First-principles data

trigonal SrBi2O6 [No. 162], geometry optimized with r2SCAN by G0W0 from r2SCAN -> calculated band gap 3.1 eV [measured: band gap 1.93 eV (PbSb2O6 type)]
cubic lutetium nitride [No. 225], geometry optimized with r2SCAN by r2SCAN's gap plus its shift to 300 K, by r2SCAN's harmonic phonons, and in part a learned potential's expansion of a structure that it relaxed and DFT didn't -> calculated band gap 0.2 eV [measured: band gap 1.55 eV (rock-salt)]
orthorhombic silicon diselenide, geometry optimized at the r²SCAN+rVV10 level by HSE06 -> calculated band gap 2.6 eV [measured: SiSe2 (phase not stated): band gap 2.4 eV]
monoclinic europium oxysulfate [No. 15] by r2SCAN0 -> calculated band gap 4.4 eV